First-principles data

crystal  symmetry  functional  remark  net magnetization [μ_B/atom]
hexagonal Co₃GeSi₂Zr₃  No. 189  WC  doubtful  0.09